Simulation summary

RbKNaSb (F-43m), (110) surface, 14.4 Å film | MS2 | ionization potential: 2.22 eV
HfWO₄ (I4₁md, no. 109), (110) surface plane, 9.6 Å film | r2SCAN | ionization potential: 4.35 eV
NbWSi3C5 (P3m1), P substituting for C (site 4 of 5), 1 in 20 | HSE06 | electronic DOS in a window of about ±0.4 eV centered on the Fermi energy: 0.263 states/eV per atom
RbAu₂AsS₄ (I222, no. 23) | vdW-DF-C09 | calculated energy gap: 1.50 eV
Rh₂Si (Pnma, no. 62), (001) surface plane, 11.1 Å film | MACE-MPA-0 (machine-learned potential) | E_surf: 2.30 J/m2
Sr₂MgZnBi₄ (I-4m2, no. 119) | r2SCAN | E_form: -0.64 eV/atom
Li₅AlS₄ (P2₁/m, no. 11), neutral Al-on-S antisite (site 2 of 3), 40-atom cell, from the pure elements | r2SCAN | formation energy E_f: 6.43 eV
CuNCO (P2₁/m, no. 11) | r²SCAN+D3(BJ) | calculated energy gap: 1.91 eV
Cs₂PdSe₂ (Pbam, no. 55) | r2SCAN | hole eff. mass (directional harmonic avg.): 0.989 m_0 | Voigt–Reuss–Hill shear modulus: 11.19 GPa | Young's modulus (Voigt–Reuss–Hill average): 29.59 GPa | polycrystalline Poisson's ratio ν (Hill average): 0.323 | vL (polycrystal): 2.823 km s⁻¹ | vt (polycrystal): 1.445 km s⁻¹
La2Au3Zn6 (P31m), neutral La vacancy, 33-atom cell | HISS | electronic DOS in a window of about ±0.4 eV centered on the Fermi energy: 0.447 states/eV per atom
In₈PAs₇ (Pm, no. 6), neutral missing As atom (site 5 of 7), 32-atom cell | r2SCAN | average outward displacement of the defect's nearest neighbors: -0.176 Å | maximum change in position of a host atom: 0.609 Å
Mg2Rh3Si (Cmmm), (010) surface, 12.7 Å film | optB88-vdW | electron work function: 4.52 eV
LiNbO3-type MgTiO₃, Mg-site Sn, 1 in 8 | vdW-DF-C09 | calculated largest gap near EF: 1.996 eV | calculated energy of the lowest unoccupied state relative to the highest occupied state: 1.317 eV [observed: undoped MgTiO3 (geikielite, R-3): band gap = 3.7 eV]
Ag₂HfCl₆, neutral missing Cl atom in a sheet, 36-atom cell | HSE12 | ionization potential: 5.75 eV
Hg₃Zn₂Se₂Te₃ (Cm, no. 8), neutral missing Te atom (site 3 of 3), 30-atom cell, from the pure elements | r²SCAN-L (remark: doubtful: it includes the strain energy of another functional's geometry) | formation energy E_f: 1.03 eV
stannite Ag₂ZnSnS₄, Sn-site Ge, 1 in 4 | PBEsol | calculated largest gap near EF: 0.206 eV | calculated energy of the lowest unoccupied state relative to the highest occupied state: 0.206 eV
Ca₂CdSb₂ (Cmc2₁, no. 36), (100) surface plane, 9.2 Å film | HSE12+SOC | ionization potential: 4.27 eV
Cu₂CdSnTe₄ (I-42m, no. 121), Cu-site Ag, 1 in 8 | HSE06 (remark: doubtful: it includes the strain energy of another functional's geometry) | ΔE_sub: 0.14 eV
CaMg6Cu6 (P6/mmm) | BEEF-vdW | electronic DOS in a window of about ±0.4 eV centered on the Fermi energy: 0.423 states/eV per atom
SrYAuSe₃ (P2₁/m, no. 11), (010) surface plane, 4.1 Å film | r2SCAN | calculated energy gap: 1.74 eV
InGa4AsSb4 (Cm), neutral Ga vacancy (site 1 of 4), 30-atom cell, from the pure elements | PBEsol (remark: doubtful) | formation energy E_f: 1.80 eV
NbGaF₆ (Fm-3m, no. 225) | PET-MAD-S 1.6 (machine-learned potential) | lowest zone-centre optic mode frequency (negative when imaginary): -37.72 cm⁻¹
Hf₂Nb₃C₂N₃ (C2/m, no. 12), (100) surface plane, 4.6 Å film | r2SCAN | electronic DOS in a window of about ±0.2 eV centered on the Fermi energy: 0.673 states/eV per atom
Y₃MnAl₃Ge₂ (P-62m, no. 189), (10-10) surface plane, 17.9 Å film | PBEsol (remark: not the ground state) | E_surf: 1.44 J/m2